First-principles data

With r²SCAN+rVV10, we obtain for a polar tetragonal (P4mm) KNbO3(001) slab between the (001) faces of two short-circuited silver electrodes (16 cation planes thick, ending in NbO2 below and KO above, fcc Ag strained to fit the film, abrupt single-domain model, polarized toward the top interface, at the interface that the polarization points away from) (remark: not checked against measurements) an interfacial O–Ag contact density (O in the film, Ag in the electrode) of 12.7 per nm², a smallest interatomic separation between film-side O and electrode-side Ag of 2.45 angstrom, an average O(film)–Ag(electrode) contact distance of 2.46 angstrom, an interfacial Nb–Ag contact density (Nb in the film, Ag in the electrode) of 25.4 per nm², a smallest interatomic separation between film-side Nb and electrode-side Ag of 3.36 angstrom and an average Nb(film)–Ag(electrode) contact distance of 3.36 angstrom.
Calculations on a polar tetragonal (P4mm) PbTiO3(001) slab between the (001) faces of two short-circuited silver electrodes (17 cation planes thick, ending in TiO2, fcc Ag strained to fit the film, abrupt single-domain model, at the interface that the polarization points toward) with r²SCAN+rVV10 (remark: not checked against measurements; the electrode is strained by up to 5.0%) yield an interfacial O–Ag contact density (O in the film, Ag in the electrode) of 13.3 per nm², a smallest interatomic separation between film-side O and electrode-side Ag of 2.52 angstrom, an average O(film)–Ag(electrode) contact distance of 2.52 angstrom, an interfacial Ti–Ag contact density (Ti in the film, Ag in the electrode) of 26.6 per nm², a smallest interatomic separation between film-side Ti and electrode-side Ag of 3.20 angstrom and an average Ti(film)–Ag(electrode) contact distance of 3.20 angstrom.